In2O3 in the amorphous phase, O atom (bonded to 3 In; 3.10 Å from the defect) at an O vacancy with one H 2.1 Å away (charge -1; as H on metal; the missing O was bonded to 3 In; the metals nearest to the vacant site are In at 1.6 Å, In at 1.8 Å, In at 2.1 Å, In at 3.6 Å and In at 3.8 Å) | HSE06 on r2SCAN geometries (remark: such values missed their lab check; a learned potential made the glass; it may ionize in a larger cell; metals trap two of the electrons, and in HSE06 such forms are almost never as stable as charge +1) | ¹⁷O C_Q 5.37 MHz
amorphous 1:1:4 indium-gallium-zinc oxide, O atom (bonded to 4 Zn; 2.82 Å from the defect) at an O vacancy (charge 0; the missing O was bonded to 1 In, 1 Ga and 2 Zn; nearest metals Ga at 1.6 Å, Zn at 1.7 Å, In at 2.1 Å, Zn at 2.6 Å and Ga at 3.3 Å) | r²SCAN (remark: such values missed their lab check; a learned potential made the glass) | ¹⁷O C_Q 2.77 MHz | EFG tensor asymmetry 0.84
amorphous indium-zinc oxide (1:2 In:Zn), O atom (bonded to 4 Zn; 3.01 Å from the defect) at an O vacancy holding one H (charge -1; as H on metal; the missing O was bonded to 2 In and 2 Zn; nearest metals Zn at 1.9 Å, In at 1.9 Å, Zn at 2.4 Å, In at 2.6 Å and Zn at 3.0 Å) | HSE06 on r2SCAN geometries (remark: such values missed their lab check; a learned potential made the glass; it may ionize in a larger cell; metals trap two of the electrons, and in HSE06 such forms are almost never as stable as charge +1) | ¹⁷O C_Q -3.85 MHz
amorphous gallium-zinc oxide (5:1 Ga:Zn), O atom (bonded to 3 Ga; to 4 Ga without the defect; 2.95 Å from the defect) at an O vacancy (charge +2; the missing O was bonded to 3 Ga; nearest metals Ga at 2.3 Å, Ga at 2.3 Å, Ga at 2.9 Å, Ga at 3.0 Å and Zn at 3.3 Å) | LAK on r2SCAN geometries (remark: such values missed their lab check; a learned potential made the glass; includes a lasting rearrangement of the glass) | ¹⁷O C_Q 5.27 MHz
amorphous indium-gallium oxide (1:1 In:Ga), O atom (bonded to 3 In and 1 Ga; to 2 In and 1 Ga without the defect; 2.68 Å from the defect) at interstitial H (charge -1; as H on metal; nearest metals Ga at 1.5 Å, In at 2.3 Å, Ga at 3.2 Å, In at 3.3 Å and Ga at 3.3 Å) | HSE06 on r2SCAN geometries (remark: such values missed their lab check; a learned potential made the glass; usually not the lowest form at this charge) | ¹⁷O C_Q -2.77 MHz
amorphous indium-zinc oxide (1:3 In:Zn), O atom (bonded to 1 In and 3 Zn; 1.96 Å from the defect) at two interstitial H from a split H2 (charge 0; as one H on metal and a hydroxyl; the metals nearest to either H are Zn at 1.6 Å, Zn at 1.7 Å, Zn at 2.5 Å, Zn at 2.5 Å and In at 2.7 Å) | LAK on r2SCAN geometries (remark: such values missed their lab check; a learned potential made the glass; includes a lasting rearrangement of the glass) | ¹⁷O C_Q 4.36 MHz
amorphous In-Zn oxide (In:Zn = 1:5), O atom (bonded to 1 In and 3 Zn at 2.02 to 2.09 Å), defect-free, quenched sample 5 | HSE06 on r2SCAN geometries (remark: such values missed their lab check; a learned potential made the glass) | ¹⁷O C_Q -3.16 MHz
amorphous gallium-zinc oxide (2:1 Ga:Zn), O atom (bonded to 2 Ga and 1 Zn; 2.79 Å from the defect) at an O vacancy with one H 2.2 Å away (charge -1; as H on metal; the missing O was bonded to 2 Ga and 1 Zn; the metals nearest to the vacant site are Ga at 1.2 Å, Zn at 1.9 Å, Ga at 2.4 Å, Ga at 2.7 Å and Zn at 3.1 Å) | HSE06 on r2SCAN geometries (remark: such values missed their lab check; a learned potential made the glass; metals trap two of the electrons) | ¹⁷O C_Q 6.10 MHz
Ga2O3 in the amorphous phase, O atom (bonded to 3 Ga; 3.64 Å from the defect) at an O vacancy (charge +2; the missing O was bonded to 3 Ga; nearest metals Ga at 2.1 Å, Ga at 2.1 Å, Ga at 2.2 Å, Ga at 3.1 Å and Ga at 3.1 Å) | LAK on r2SCAN geometries (remark: such values missed their lab check; a learned potential made the glass) | ¹⁷O C_Q 4.88 MHz
amorphous 1:2:1 indium-gallium-zinc oxide, O atom (bonded to 1 In, 1 Ga and 1 Zn at 1.81 to 2.11 Å) (the lower in coupling of 2 such), quenched sample no. 7, free of defects | HSE06 on r2SCAN geometries (remark: such values missed their lab check; a learned potential made the glass) | ¹⁷O C_Q -3.79 MHz
amorphous In-Zn oxide (In:Zn = 5:1), O atom (bonded to 3 In and 1 Zn; 3.43 Å from the defect) at an O vacancy holding one H (charge +1; as H on metal; the missing O was bonded to 3 In; nearest metals In at 2.0 Å, In at 2.0 Å, In at 2.2 Å, Zn at 3.3 Å and In at 3.6 Å) | LAK on r2SCAN geometries (remark: such values missed their lab check; a learned potential made the glass) | ¹⁷O C_Q 2.18 MHz
amorphous 5:1:6 indium-gallium-zinc oxide, O atom (bonded to 2 In and 2 Zn at 1.95 to 2.31 Å), quenched sample no. 6, free of defects | HSE06 on r2SCAN geometries (remark: such values missed their lab check; a learned potential made the glass) | ¹⁷O C_Q -3.10 MHz